Compound & Symmetry & Functional & Formation energy referenced to the Fm-3m phases of SrO and CaO [meV atom⁻¹] \\
\hline
cubic ordered Sr$_{0.75}$Ca$_{0.25}$O & Pm-3m & RPA@r²SCAN & 30.35 \\